We ran GGA-PBEsol on Zr migration by the vacancy mechanism in cubic Y2O3 (Ia-3) (path: the lowest for long-range travel, on Y's site, paired with a vacancy of Y, charge -2) (remark: not checked against measurements) and found that its migration barrier Em is 3.28 eV.
We ran r²SCAN on a Ti atom occupying a B lattice site (TiB) in cubic boron monoarsenide (F-43m, no. 216) (most favourable atomic arrangement for each defect charge) (remark: not checked against measurements) and found that its (−/0) acceptor level above the valence band is 1.04 eV, its pressure coefficient of ε(0/-1) − EV is -2 meV/GPa and its pressure coefficient of the energy separation from the (0/-1) level up to the CBM is -5 meV/GPa.
We ran one-shot HSE06 on r2SCAN+rVV10 orbitals and geometries on a freestanding ZrO₂ membrane with (-111) faces and 6 cation layers, derived from the monoclinic P21/c polymorph (Zr-site Sc doping at mid-thickness, 2 Sc and 1 vacant O site per 44 Å² of film, uncapped) (remark: not checked against measurements) and found that its Sc incorporation energy from bixbyite Sc₂O₃ with monoclinic ZrO₂ formed is 0.723 eV per Sc.
We ran binary-encounter-Bethe (BEB) theory on G0W0 levels//ωB97X-D3(BJ) on gaseous In(NH3) (name: ammineindium) (remark: not checked against measurements) and found that its kiz (Maxwellian, Te = 2 eV) is 4.9e-15 m³/s, its kiz (Maxwellian, Te = 3 eV) is 1.5e-14 m³/s, its kiz (Maxwellian, Te = 5 eV) is 4.1e-14 m³/s and its kiz (Maxwellian, Te = 10 eV) is 1.1e-13 m³/s.